Mg₄V₂O₉ [P-3c1, trigonal] by PBE (remark: doubtful) -> mh* (harmonic average over directions) 1.174 m_e
21R-silicon carbide, (11-20) in-plane biaxial strain of +1.5% by r²SCAN -> mh* (harmonic average over directions) 0.629 m_e [experiment: unstrained SiC (4H, P63mc): hole mass = 1 m_e (300 K)]
Sr₂GeTiO₆ [P-3m1, trigonal] by PBEsol -> mh* (harmonic average over directions) 1.723 m_e
LaF₃ (lanthanum fluoride) [Pnma, orthorhombic], -0.5% uniaxial deformation along [100] by PBEsol (remark: doubtful) -> mh* (harmonic average over directions) 7.227 m_e
Ga3Al3P5As [P3m1], +0.5% biaxial strain in the (0001) plane by RPBE -> mh* (harmonic average over directions) 0.318 m_e, E(ε) − E(0) 0.545 meV per atom, average in-plane stress (σxx + σyy)/2 (tensile > 0) 0.846 GPa
Pb₆SeTe₅ [C2/m, monoclinic], (100) in-plane biaxial strain of -1.2% by PBEsol -> mh* (harmonic average over directions) 0.119 m_e
KCrAs₂S₇ [C2, monoclinic], (001) in-plane biaxial strain of +0.8% by PBEsol (remark: doubtful) -> mh* (harmonic average over directions) 3.130 m_e
Cd6Se5Te [Cm], +1.6% biaxial strain in the (100) plane by PBEsol -> mh* (harmonic average over directions) 0.193 m_e
Ba₂ZrTiO₆ [P4/mmm, tetragonal], (001) in-plane biaxial strain of -2.4% by PBE (remark: doubtful) -> mh* (harmonic average over directions) 1.175 m_e
MgZnO₂ [Cm, monoclinic] by PBE (remark: doubtful) -> mh* (harmonic average over directions) 0.952 m_e
Zn₄SSe₂Te [Pmm2, orthorhombic], -2% uniaxial deformation along [100] by vdW-DF-cx (remark: doubtful) -> mh* (harmonic average over directions) 0.261 m_e
Li7AgO4 [P-43m] by PBE+D3(BJ) -> mh* (harmonic average over directions) 1.837 m_e